Within r2SCAN, an apatite-type Pb₃Y₂Si₃O₁₂(101̄1) slab is found to have a γ_surf of 0.7 J/m^2.
SnGe5Si4 (P1) was studied in HSE06, where its volume equals 23 Å³ per atom.
Within r2SCANh, tetragonal La₂O₂Te (I4/mmm) is found to have a theoretical direct band gap of 3.19 eV, a ρ of 6.48 g/cm3 and an energy above the lowest-energy combination of other phases of -224 meV per atom.
Within r2SCAN+rVV10, monoclinic Al₆Sb₄Te₃ (Cc) is found to have a lattice thermal conductivity along the a axis at 300 K from the Boltzmann transport equation with r2SCAN of 7.62 W/(m·K), a phonon thermal conductivity along b at 300 K from r²SCAN Boltzmann transport calculations of 4.05 W/(m·K), a c-axis phonon thermal conductivity κ_ph at T = 300 K (Boltzmann transport equation, r²SCAN meta-GGA) of 8.22 W/(m·K), a cutoff MFP giving half of the total lattice thermal conductivity at 300 K by the BTE with the r2SCAN meta-GGA of 186.8 nm, an isotopically pure average lattice thermal conductivity at 300 K (r2SCAN, BTE) of 6.97 W/(m·K) and a four-phonon contribution to the total scattering rate of heat-carrying phonons at 300 K (BTE, r2SCAN) of 13.4 %.
Within r2SCAN, rhombohedral SrCaOs₆Pt₂Sb₂₄ (R3̄) is found to have an E_f of -0.3 eV/atom.
Within PBEsol, with HSE06's band energies, sphalerite ZnTe (carriers: holes) is found to have a hole mobility along the highest-mobility axis (full matrix elements) of 170 cm² V⁻¹ s⁻¹, a hole weighted mobility μ_w (mobility × DOS mass^(3/2)) of 100 cm² V⁻¹ s⁻¹, a hole transport relaxation time τ_h of 45 fs, an absolute value of the Seebeck coefficient S at p = 10¹⁸ cm⁻³ (p-type, same model) of 420 μV/K, a ρ_acoustic/ρ_total for holes, to the nearest 5% of 10 % and a density of states effective mass m*_d of holes from HSE06 bands of 0.71 m0.
triclinic Ag₂TiO₃ (P1̄) was studied in Slack's formula on r2SCAN+U's elastic constants, where its phonon thermal conductivity at T = 300 K (Slack model) equals 0.2 W/(m·K).
PbY4Ni3O14 (R-3m) was studied in r2SCAN+U, where its volume equals 11 Å³ per atom.